DFT results

With PET-MAD, on structures that it relaxed and DFT didn't, we obtain for the (11-1) surface of ZrWRu2P2 [P21/m] (remark: on (11−1), nearest to Ru and W) an activation energy for N₂* dissociation (ML potential energies and geometries) of 1.04 eV, a transition-state energy ETS for dissociative adsorption of N₂ (ML force field for both relaxation and energies) of -0.81 eV and a dissociative adsorption energy of N₂ with fragments on neighboring sites, relaxed and evaluated with a machine-learned potential of -1.99 eV.
With PET-MAD, on structures that it relaxed and DFT didn't, we obtain for the (112̄1) surface of ThRhSn [P6̄2m] (remark: on the RhSn side of (11−21), nearest to Rh and Th) an activation energy for N₂* dissociation (ML potential energies and geometries) of 0.74 eV and a transition-state energy ETS for dissociative adsorption of N₂ (ML force field for both relaxation and energies) of 0.00 eV.
With PET-MAD, on structures that it relaxed and DFT didn't, we obtain for the (0 0 1) surface of ThCo₂Si₂ [I4/mmm] (remark: on the Th side of (001), nearest to Si) an activation energy for N₂* dissociation (ML potential energies and geometries) of 0.52 eV and a dissociative adsorption energy of N₂ with fragments on neighboring sites, relaxed and evaluated with a machine-learned potential of -2.33 eV.